At the an independent-particle absorption spectrum (r2SCAN, shifted to HSE06's gap) level, SnO (space group Fm-3) shows a double refraction for 589 nm light of 0.000, an index of refraction at 589 nm of 1.88 and a theoretical absorption onset relative to the band gap of 0.11 eV. Experimentally, SnO (P4/nmm) has a refractive index of 2.78 (at 589 nm).
At the an independent-particle absorption spectrum (r2SCAN+rVV10, shifted to HSE06's gap) level, RbAuCl<sub>3</sub> (space group C2/m) (remark: on HSE06's gap) shows a double refraction for 589 nm light of 0.723 and an index of refraction at 589 nm of 1.43.
At the an independent-particle absorption spectrum (r2SCAN+rVV10, shifted to HSE06's gap) level, Na2ZnS2 (space group Ibam) shows a double refraction for 589 nm light of 0.097, an index of refraction at 589 nm of 2.12 and a theoretical absorption onset relative to the band gap of 0.04 eV.
According to an independent-particle absorption spectrum (r2SCAN+rVV10, shifted to HSE06's gap), KAgSe (space group P6<sub>3</sub>/mmc) has a double refraction for 589 nm light of 0.610, an index of refraction at 589 nm of 2.57 and a theoretical absorption onset relative to the band gap of 0.01 eV.
According to an independent-particle absorption spectrum (r2SCAN+rVV10, shifted to HSE06's gap), ZrNCl (space group R-3m) has a double refraction for 589 nm light of 0.143, an index of refraction at 589 nm of 2.39 and a theoretical absorption onset relative to the band gap of 1.09 eV.
According to an independent-particle absorption spectrum (r2SCAN+rVV10, shifted to HSE06's gap), I<sub>3</sub>Cl (space group Pmmn) has a double refraction for 589 nm light of 1.903, an index of refraction at 589 nm of 3.04 and a theoretical absorption onset relative to the band gap of 0.38 eV.
According to an independent-particle absorption spectrum (r2SCAN+rVV10, shifted to HSE06's gap), HgCd<sub>2</sub>Br<sub>6</sub> (space group C2/m) has a double refraction for 589 nm light of 0.035, an index of refraction at 589 nm of 2.14 and a theoretical absorption onset relative to the band gap of 0.46 eV.
According to an independent-particle absorption spectrum (r2SCAN+rVV10, shifted to HSE06's gap), Li<sub>2</sub>Ge<sub>3</sub>ON<sub>4</sub> (space group Pca2<sub>1</sub>) has a double refraction for 589 nm light of 0.025, an index of refraction at 589 nm of 2.08 and a theoretical absorption onset relative to the band gap of 0.05 eV.
According to an independent-particle absorption spectrum (r2SCAN+rVV10, shifted to HSE06's gap), K<sub>3</sub>BAs<sub>2</sub> (space group C2/c) has a double refraction for 589 nm light of 1.165, an index of refraction at 589 nm of 2.53 and a theoretical absorption onset relative to the band gap of 0.52 eV.
At the an independent-particle absorption spectrum (r2SCAN, shifted to HSE06's gap) level, SrCa2Mg6N6 (space group P-3m1) shows a double refraction for 589 nm light of 0.097, an index of refraction at 589 nm of 2.33 and a theoretical absorption onset relative to the band gap of 0.05 eV.
At the an independent-particle absorption spectrum (r2SCAN+rVV10, shifted to HSE06's gap) level, Cs<sub>2</sub>BaO<sub>2</sub> (space group Pbcn) shows a double refraction for 589 nm light of 0.017, an index of refraction at 589 nm of 1.97 and a theoretical absorption onset relative to the band gap of 1.00 eV.
At the an independent-particle absorption spectrum (r2SCAN+rVV10, shifted to HSE06's gap) level, Li2B2S5 (space group Cmcm) shows a double refraction for 589 nm light of 0.467, an index of refraction at 589 nm of 2.17 and a theoretical absorption onset relative to the band gap of 0.18 eV.
At the an independent-particle absorption spectrum (r2SCAN+rVV10, shifted to HSE06's gap) level, Li<sub>3</sub>AgTe<sub>4</sub> (space group Pnma) shows a double refraction for 589 nm light of 1.650, an index of refraction at 589 nm of 3.93 and a theoretical absorption onset relative to the band gap of 0.21 eV.
According to an independent-particle absorption spectrum (r2SCAN, shifted to HSE06's gap), CdGeS<sub>3</sub> (space group I-42d) has a double refraction for 589 nm light of 0.073, an index of refraction at 589 nm of 2.42 and a theoretical absorption onset relative to the band gap of 0.12 eV.
At the r2SCAN+rVV10 level, TlPb<sub>2</sub>S<sub>2</sub>Br (space group C2/m) (gap: own, wavelength: 589, thickness: 500) shows a double refraction for 589 nm light of 0.341.
According to an independent-particle absorption spectrum (r2SCAN, shifted to HSE06's gap), BaTi(AsO<sub>4</sub>)<sub>2</sub> (space group C2/m) has a double refraction for 589 nm light of 0.049, an index of refraction at 589 nm of 1.87 and a theoretical absorption onset relative to the band gap of 0.46 eV.
According to an independent-particle absorption spectrum (r2SCAN, shifted to HSE06's gap), SnNb<sub>2</sub>O<sub>6</sub> (space group R3) has a double refraction for 589 nm light of 0.055, an index of refraction at 589 nm of 2.38 and a theoretical absorption onset relative to the band gap of 0.04 eV.
At the an independent-particle absorption spectrum (r2SCAN, shifted to HSE06's gap) level, LiNbMoO<sub>6</sub> (space group P-42<sub>1</sub>m) shows a double refraction for 589 nm light of 0.105, an index of refraction at 589 nm of 2.42 and a theoretical absorption onset relative to the band gap of 0.60 eV.
At the an independent-particle absorption spectrum (r2SCAN, shifted to HSE06's gap) level, AcTeBr (space group Pmmn) shows a double refraction for 589 nm light of 0.342, an index of refraction at 589 nm of 2.34 and a theoretical absorption onset relative to the band gap of 0.39 eV.
At the an independent-particle absorption spectrum (r2SCAN+rVV10, shifted to HSE06's gap) level, SrTiCl<sub>6</sub> (space group R-3) shows a double refraction for 589 nm light of 0.004, an index of refraction at 589 nm of 2.07 and a theoretical absorption onset relative to the band gap of 0.03 eV.
At the an independent-particle absorption spectrum (r2SCAN, shifted to HSE06's gap) level, AgTiO(AsO<sub>4</sub>) (space group P2<sub>1</sub>/c) shows a double refraction for 589 nm light of 0.192, an index of refraction at 589 nm of 2.10 and a theoretical absorption onset relative to the band gap of 0.22 eV.
According to an independent-particle absorption spectrum (r2SCAN, shifted to HSE06's gap), HgNbO<sub>3</sub> (space group I4<sub>1</sub>22) has a double refraction for 589 nm light of 0.211, an index of refraction at 589 nm of 2.48 and a theoretical absorption onset relative to the band gap of 0.01 eV.
According to an independent-particle absorption spectrum (r2SCAN, shifted to HSE06's gap), LiSrB<sub>3</sub>S<sub>6</sub> (space group Cc) has a double refraction for 589 nm light of 0.421, an index of refraction at 589 nm of 2.16 and a theoretical absorption onset relative to the band gap of 0.11 eV.
According to an independent-particle absorption spectrum (r2SCAN, shifted to HSE06's gap), Rb<sub>3</sub>TeF (space group Pm-3m) has a double refraction for 589 nm light of 0.000, an index of refraction at 589 nm of 2.00 and a theoretical absorption onset relative to the band gap of 0.02 eV.
According to an independent-particle absorption spectrum (r2SCAN, shifted to HSE06's gap), Ca<sub>3</sub>MgTiN<sub>4</sub> (space group P-1) has a double refraction for 589 nm light of 0.092, an index of refraction at 589 nm of 2.50 and a theoretical absorption onset relative to the band gap of 0.31 eV.
According to r2SCAN+D4, SbSI (space group C2/m) (gap: own, wavelength: 589, thickness: 500) has a double refraction for 589 nm light of 1.773.
At the an independent-particle absorption spectrum (r2SCAN+rVV10, shifted to HSE06's gap) level, Rb<sub>2</sub>ZnO<sub>2</sub> (space group I4/mmm) shows a double refraction for 589 nm light of 0.204, an index of refraction at 589 nm of 1.74 and a theoretical absorption onset relative to the band gap of 0.92 eV.
According to an independent-particle absorption spectrum (r2SCAN+rVV10, shifted to HSE06's gap), NaAg<sub>3</sub>Te<sub>4</sub> (space group Pnma) has a double refraction for 589 nm light of 1.346, an index of refraction at 589 nm of 4.31 and a theoretical absorption onset relative to the band gap of 0.30 eV.
At the an independent-particle absorption spectrum (r2SCAN+rVV10, shifted to HSE06's gap) level, TcO<sub>3</sub>F (space group P-42<sub>1</sub>m) shows a double refraction for 589 nm light of 0.137, an index of refraction at 589 nm of 2.37 and a theoretical absorption onset relative to the band gap of 0.36 eV.
At the an independent-particle absorption spectrum (r2SCAN+rVV10, shifted to HSE06's gap) level, NbOBr<sub>2</sub> (space group C2) shows a double refraction for 589 nm light of 0.649, an index of refraction at 589 nm of 2.60 and a theoretical absorption onset relative to the band gap of 0.33 eV.
According to an independent-particle absorption spectrum (r2SCAN+rVV10, shifted to HSE06's gap), 2H beta-GaSe has a double refraction for 589 nm light of 0.021, an index of refraction at 589 nm of 2.91 and a theoretical absorption onset relative to the band gap of 0.27 eV. Experimentally, GaSe (phase not stated) has a size of the birefringence of 0.35 (at 1000 nm, approximate value) and a refractive index of 3 (at 514 nm, coarsely rounded value).
At the an independent-particle absorption spectrum (r2SCAN, shifted to HSE06's gap) level, SrHgTi<sub>2</sub>O<sub>6</sub> (space group P4<sub>2</sub>/nmc) shows a double refraction for 589 nm light of 0.053, an index of refraction at 589 nm of 2.55 and a theoretical absorption onset relative to the band gap of 0.15 eV.